Simulation summary

CCSD(T) with measured sublimation enthalpies and rev-vdW-DF2's formation energy of the solid run on reaction RuCp2(g) + 3 Al(C2H5)3(g) → RuAl(s) + 2 AlCp(g) + 6 C2H4(g) + 3 C2H6(g) + 3/2 H2(g) finished: enthalpy change of the reaction at 298 K = 3.23 eV
transition-state theory on r²SCAN+rVV10 with PBEsol's prefactor run on indium adatom on rhodium (110) (remark: this method missed its lab check on barriers; the slab's magnetism may be an artefact) finished: k_hop,2 per path, second-easiest direction (T = 25 °C) = 9.1e-06 s⁻¹, k_hop,2 per path, second-easiest direction (T = 100 °C) = 0.030 s⁻¹, k_hop,2 per path, second-easiest direction (T = 250 °C) = 310 s⁻¹, k_hop,2 per path, second-easiest direction (T = 400 °C) = 53000 s⁻¹
PBEsol + transition-state theory with r²SCAN vibrations run on WSi2 (space group I4/mmm), W-Si divacancy (remark: the same calculation in r2SCAN missed its lab check on diffusion in compounds; a lower path may exist; an unusually large prefactor, for which the harmonic approximation is untested) finished: log₁₀ of the defect's own diffusivity parallel to c (cm²/s, not multiplied by defect concentration) at 300 °C = -46.5
r²SCAN with semicore states run on amorphous In-Zn oxide (In:Zn = 2:1), O atom (bonded to 3 In at 2.05 to 2.12 Å), defect-free, quenched sample 5 (remark: such values missed their lab check; a learned potential made the glass) finished: C_Q (e²qQ/h) of ¹⁷O = 5.52 MHz
GGA-PBEsol run on cluster of 6 Sn atoms on freestanding single-layer MoS2 with one S vacancy per 16 top-layer S sites, no reaction with the surface (remark: the same calculation in r2SCAN+rVV10 missed its lab check; the flat form isn't level) finished: total energy difference, heaped or upright configuration minus flat-lying configuration = -0.99 eV
rev-vdW-DF2//r²SCAN+rVV10 run on CuCl surface with (110) orientation, reaction Cu(SMe2)* + SMe2(g) → Cu(SMe2)2* at a top Cu atom (originally bonded to 3 Cl), cell area 1.60 nm² (remark: not checked against measurements; the whole slab distorted, so it may not be the real surface) finished: reaction energy of the ligand uptake step = -0.80 eV
r2SCAN meta-GGA run on a-GaZnO (Ga:Zn = 1:5), O atom (bonded to 1 Ga and 3 Zn; 3.56 Å from the defect) at interstitial H (charge -1; as a hydroxyl; nearest metals Zn at 2.4 Å, Ga at 2.4 Å, Zn at 2.5 Å, Zn at 2.7 Å and Zn at 2.7 Å) (remark: such values missed their lab check; a learned potential made the glass; metals trap two of the electrons, and in HSE06 such forms are almost never as stable as charge +1; includes a lasting rearrangement of the glass) finished: C_Q (e²qQ/h) of ¹⁷O = 3.26 MHz, quadrupolar asymmetry = 0.38
rev-vdW-DF2 run on the reaction Ir(acac)3* → Ir(acac)2* + acac* on Ir(111) precovered with 3.7 CO per nm², 1.61 nm² cell, acac: acetylacetonate (remark: DFT didn't follow the whole path) finished: dTS(Ir-O), breaking bond = 2.06 Å, absolute value of the transition-state imaginary frequency, frozen slab = 68 cm^-1, net Bader charge of the adsorbate at the transition state = -0.01 e, ZPE correction to the forward barrier = 0.02 eV
r2SCAN meta-GGA run on amorphous 10:1:1 indium-gallium-zinc oxide, O atom (bonded to 3 In; to 4 In without the defect; 2.51 Å from the defect) at an O vacancy holding two H (charge +2; as one H on metal and a hydroxyl; the missing O was bonded to 2 In and 1 Ga; nearest metals Ga at 1.8 Å, In at 2.0 Å, In at 2.3 Å, In at 3.2 Å and In at 3.5 Å) (remark: such values missed their lab check; a learned potential made the glass) finished: C_Q (e²qQ/h) of ¹⁷O = 5.40 MHz, quadrupolar asymmetry = 0.16
LAK on r²SCAN geometries run on amorphous 3:2:1 indium-gallium-zinc oxide, In atom (bonded to 5 O at 2.08 to 2.25 Å), no defects, quench #7 (remark: such values missed their lab check, which had only other elements; a learned potential made the glass) finished: ¹¹⁵In quadrupolar coupling constant C_Q = 210 MHz
r²SCAN+rVV10 run on polar orthorhombic (Pca21) Hf0.5Zr0.5O2 with Ba on 3.12% of the cation sites and Ta on 6.25% of the cation sites, stress-free, one quasi-random Zr15Hf14Ta2BaO64 cell, single domain, axis 1 the long one and 3 along the polarization as counted from fluorite (remark: not checked against measurements) finished: e33 = -1.59 C m⁻², e31 = -1.88 C m⁻², e32 = -1.71 C m⁻², e15 = -0.22 C m⁻², e24 = 0.79 C m⁻²
HSE06 hybrid DFT run on near-interface H_i at the In0.5Ga0.5As(110)/Al2O3 interface, 0.2 Å into the amorphous Al2O3 from interface 2, the lower (110) face of In0.5Ga0.5As against Al2O3, bonded to 1 As at charge +1, bonded to 1 Al + 1 Ga at charge -1 (remark: one site in one model; one charge is only metastable; the H stays a proton, with its electrons on the stack's own atoms; this method missed its lab check; includes rebonding) finished: vertical charge transition level above the In0.5Ga0.5As VBM (charge 0 → +1) = 0.06 eV, reorganisation energy released in charge state +1 after vertical charge transition from 0 = 1.08 eV, mass-weighted atomic displacement on charge capture or emission, ΔQ (+1/0) = 15.2 amu^½ Å
r²SCAN+rVV10 run on F-terminated Si(100)-(2×1) (one F per dimer atom), etch step (*Si)2SiF2 + Cl2(g) → (*Si)SiClF2 + *SiCl (Cl2 breaking the Si-Si back bond; once the site has reacted with 1 F2), in-plane cell area of 1.18 nm² (remark: not checked against measurements) finished: adsorption energy E_ads before reaction (negative = exothermic) = -0.24 eV, reaction energy from separated reactants to product at the most favorable site found = -2.88 eV
r²SCAN with semicore states run on amorphous 2:1:3 indium-gallium-zinc oxide, O atom (bonded to 1 In, 1 Ga and 1 Zn at 1.83 to 2.08 Å), no defects, quench #3 (remark: such values missed their lab check; a learned potential made the glass) finished: C_Q (e²qQ/h) of ¹⁷O = 3.37 MHz
RPBE-D3//r²SCAN+rVV10 run on WCl5 on clean GaN(10-10), coverage 1.01 per nm², reacted: split into WCl4 (on Ga and N) and Cl (on Ga), 1 W-Cl bond opened (remark: not checked against measurements; other products may be lower) finished: reactive adsorption energy E_ads vs. gas-phase adsorbate (more negative = stronger binding) = -4.13 eV
RPBE//r²SCAN+rVV10 run on initially clean SrO-ended tetragonal SrTiO3(001) slab in which 2.5 O nm⁻² have each been replaced by 2 F, removal of one surface atom as SrF2(g), cell area 1.21 nm² (remark: not checked against measurements; an upper bound) finished: energy required for removal at the least strongly held site found, any ligands being taken from the surface = 2.70 eV
transition-state theory with Eckart tunneling on ωB97M-V//ωB97X-D3(BJ) run on the gas-phase protolysis Pt(MeCp)(CH3)3 + CH3SH → Pt(CH3S)(MeCp)(CH3)2 + CH4 (remark: this method missed its lab check on rates) finished: log10 of the ratio of reaction rate to collision rate at 100 °C in the high-pressure limit = -25.3, log10 of the ratio of reaction rate to collision rate at 200 °C in the high-pressure limit = -21.2, log10 of the ratio of reaction rate to collision rate at 300 °C in the high-pressure limit = -18.4, log10 of the ratio of reaction rate to collision rate at 400 °C in the high-pressure limit = -16.5
rev-vdW-DF2//r²SCAN+rVV10 run on Ti(NMe2)4 adsorbed on bare β-Si3N4(0001), undissociated, 0.67 molecules/nm² (remark: not checked against measurements; the surface is metastable, as it has a lower form; at best metastable, as a reacted form is lower in r2SCAN+rVV10) finished: adsorption energy (negative if bound) = -5.26 eV
PBEsol on HSE06 geometries run on monoclinic HfO2, (C_O–Sc_Hf) defect complex, charge +2, spin 1/2, on the O site with 3 Hf at a mean 2.08 Å, about C1 symmetry, nucleus: Hf with 6 O at 2.03 to 2.29 Å and 1 C at 2.44 Å, 2.44 Å from the atom with the most spin (remark: the isotropic part lacks core polarization) finished: isotropic component of the ¹⁷⁷Hf hyperfine tensor = 63.2 MHz, dipolar ¹⁷⁷Hf hyperfine coupling constant T (A∥ = a_iso + 2T) = 6.55 MHz
r²SCAN+rVV10//rev-vdW-DF2 run on Ni(TMEDA)(CH3)Cl* + H* → Ni(TMEDA)Cl* + CH4* on Ni(111), tmeda: tetramethylethylenediamine (remark: the same calculation in rev-vdW-DF2 missed its lab check; only an estimate, as no saddle converged; further bonds break past the saddle) finished: reaction barrier referenced to the separately adsorbed reactants = 0.71 eV
r²SCAN+rVV10 run on zinc-blende ZnS(110), with one H2S for each top Zn, a third of them split into SH and H, band of the bend of SH bonded to Hf and Zn (the 4th highest in wavenumber of 4 such; one mode per cell) at the reacting site after the step S-H* + HfCl4 → S-HfCl3* + HCl, 1.2 nm² cell (remark: the product may have lower forms; less sure, as it couples to atoms that were held) finished: harmonic frequency = 374 cm^-1
harmonic transition-state theory on optB88-vdW//rev-vdW-DF2 run on reaction TaH(NH2)Cp2* → Ta(NH2)Cp2* + H* on N-terminated ε-TaN(10-11) (remark: the same calculation in rev-vdW-DF2 missed its lab check on barriers; an adsorbate's ring lies on the surface, and has nearly left its metal) finished: 200 °C forward rate constant, log10(k/s⁻¹) = 6.4, 300 °C forward rate constant, log10(k/s⁻¹) = 7.7, 400 °C forward rate constant, log10(k/s⁻¹) = 8.7
r2SCAN meta-GGA run on a-GaZnO (Ga:Zn = 2:1), O atom (bonded to 3 Ga and 1 Zn; to 2 Ga and 1 Zn without the defect; 3.88 Å from the defect) at interstitial H (charge -1; as a hydroxyl; nearest metals Ga at 2.5 Å, Ga at 2.7 Å, Ga at 3.1 Å, Ga at 3.3 Å and Ga at 3.3 Å) (remark: not checked against measurements; a learned potential made the glass; metals trap two of the electrons; includes a lasting rearrangement of the glass; without the cell's charged background, about 0.2 eV higher per unit of positive charge; with the core hole its sign may differ) finished: initial-state O 1s core-level binding energy shift relative to the O average in the defect-free film = 0.29 eV, change in the atom's initial-state O 1s binding energy on introducing the defect = -0.59 eV
PBEsol on HSE06 geometries run on alpha-Al2O3 (space group R-3c), Hf on Al's site next to a vacancy of Al, charge 0, spin 1, about C1 symmetry, nucleus: Al with 6 O at 1.82 to 1.98 Å, 1.93 Å from the atom with the most spin, mean of 2 alike finished: ²⁷Al quadrupolar coupling constant = 3.33 MHz, spin density integrated over the atom's Voronoi cell = -0.003 electrons